Computed values

GaAlSTeSe in No. 1, -1.5% equibiaxial strain in (100), other strain components zero; SevenNet-0+D3(BJ) (machine-learned potential); total energy per atom referenced to zero strain 3.607 meV/atom; average in-plane stress (tensile positive) -1.609 GPa
Hf2MnSe3S3 in Cm; HSE06 hybrid DFT; computed band gap 0.15 eV
α-silver gallate; HSE06 hybrid DFT; computed minimum direct band gap 3.422 eV [expt.: AgGaO2 (β, Pna21): band gap = 2.1 eV]
Ca2BiTaO6 in No. 12; WC; computed band gap 2.30 eV
monoclinic zirconium oxide, shear strain of +1.5% between the [010] and [100] directions; r2SCAN meta-GGA (remark: doubtful); hole effective mass mh* harmonically averaged over directions 2.592 m₀
MgAl2PbO6 in No. 146, cell parameters taken from MgAl2GeO6; r2SCAN meta-GGA; compression modulus 284 GPa
ordered CdS0.75Se0.25 in No. 31; DFT (PBEsol); V/N 25.6 A^3/atom
Ti2Au2AlGa in No. 115; HSE06 hybrid DFT; C33 184.5 GPa; C44 78.58 GPa; Poisson's ratio from the Hill-averaged bulk and shear moduli 0.309; isotropic aggregate VP 4.910 km/s; vt (polycrystal) 2.583 km/s; elastic-constant Debye temperature TD 325.5 K
NbW3Se6Te2 in No. 187, uniaxial [1-100] strain of +1.6%, laterally clamped; rev-vdW-DF2; density of states within about 0.4 eV of the Fermi energy 0.264 states/eV per atom; total energy per atom referenced to zero strain 1.831 meV/atom; σ (uniaxial, tension positive) 1.714 GPa
Au2Zn2F7 in C2/m; r2SCAN meta-GGA (remark: doubtful: the average over energy may be far from the value at the Fermi level itself, and can even change the other way); density of states within about 0.4 eV of the Fermi energy 0.253 states/eV per atom
TiRh2Ga in No. 225; DFT (PBEsol); density of states within about 0.2 eV of the Fermi energy 0.845 states/eV per atom; avg. Fermi velocity vF 2.430 10⁵ m/s
CABB double perovskite, ε_biax = +2% in the (111) plane; TPSS; V/N 38.3 A^3/atom
Sb2Ga2SSe5 in No. 164, uniaxially strained by +0.5% along [11-20]; HSE12s; density of states within about 0.2 eV of the Fermi energy 0.103 states/eV per atom
C8H6O4S2W in No. 2; r²SCAN0; computed minimum direct band gap 3.460 eV
Sc6Ru3Rh2 in No. 71; PET-OMat-S (machine-learned potential); V/N 18.0 A^3/atom
ordered Zr0.25Ti0.75Se2 in No. 166; rev-vdW-DF2; density of states within about 0.4 eV of the Fermi energy 0.309 states/eV per atom
Rb2Ag2ZrSe4 in No. 21, at 1 GPa; r2SCAN meta-GGA; electron band mass 0.39 m₀
Mg4IrPtAl2 in No. 187; r2SCAN meta-GGA; reflectance at 589 nm 44.94 %; optical constant n at 589 nm 3.027; imaginary refractive index (589 nm) 2.403; imaginary refractive index (193 nm) 1.744
La2Au6Tl in No. 164; DFT (PBEsol); density of states within about 0.2 eV of the Fermi energy 0.448 states/eV per atom; arithmetic mean of the Voigt and Reuss shear moduli 18.58 GPa; Young's modulus (Voigt–Reuss–Hill average) 52.41 GPa; C11 112.5 GPa; C12 79.88 GPa; C13 92.29 GPa
CsNaLiSb in No. 11; PET-MAD-S 1.6+D3(BJ) (machine-learned potential); compression modulus 12 GPa
UPtGa in No. 189; SevenNet-l3i5 (machine-learned potential); lowest optical phonon frequency at Γ (imaginary shown as negative) 47.65 cm-1
Au2CdGeS4 in No. 31; HSE06 hybrid DFT; computed minimum direct band gap 2.318 eV
SrRhAs in No. 198; SevenNet-0 (machine-learned potential); compression modulus 70 GPa
Cu6PbWTe8 in F-43m; PET-OMAD-S (machine-learned potential); lowest optical phonon frequency at Γ (imaginary shown as negative) 30.28 cm-1